Computed values

## gas-phase reaction Ag(hfac)(OH2) → Ag(hfac) + H2O, hfac: hexafluoroacetylacetonato
PBE0-D3(BJ) results
Ag-O distance to the leaving ligand in the reactant: 2.288 Å
total Wiberg-Mayer bond order to the leaving ligand: 0.19
relaxed force constant of the bond that breaks: 51 N/m
Bader charge on the leaving ligand in the reactant: 0.08 e
electronic dissociation energy to unrelaxed fragments: 73 kJ/mol

## gas-phase reaction Ag(dmap) → Ag + dmap, dmap: 1-dimethylamino-2-propoxo
PBE0-D3(BJ) results
Ag-O distance to the leaving ligand in the reactant: 2.098 Å
Ag-N distance to the leaving ligand in the reactant: 2.427 Å
total Wiberg-Mayer bond order to the leaving ligand: 0.64
Bader charge on the leaving ligand in the reactant: -0.56 e
electronic dissociation energy to unrelaxed fragments: 223 kJ/mol

## gas-phase reaction Ag(dmamp) → Ag + dmamp, dmamp: 1-dimethylamino-2-methyl-2-propoxo
PBE0-D3(BJ) results
Ag-O distance to the leaving ligand in the reactant: 2.101 Å
Ag-N distance to the leaving ligand in the reactant: 2.443 Å
total Wiberg-Mayer bond order to the leaving ligand: 0.64
Bader charge on the leaving ligand in the reactant: -0.55 e
electronic dissociation energy to unrelaxed fragments: 224 kJ/mol